DFT results

When Nb on C's site in 4H-SiC [P63mc] (on the 2a site with 4 Si neighbours at a mean 1.89 Å) is calculated with DFT (r2SCAN) (remark: this charge state isn't settled), the minimum Nb–C interatomic distance in charge state +3 is 2.23 Å and the Δr(Nb) from the lattice site, q = +3 is 1.03 Å.